Simulation summary

Q: What does r2SCAN give for the recoil ejection of H from the surface of pristine Si(100) in the p(2×2) buckled-dimer reconstruction after an uptake of 5.1 H atoms nm⁻² (outermost H atom with 1 H-Si bond to the surface, recoil along the outward surface normal, 1.18 nm² cell, 0 K)?
A: The interatomic distance in the H–Si bond to the surface before momentum transfer is 1.49 angstrom and the initial Bader charge of the H recoil atom is -0.61 e.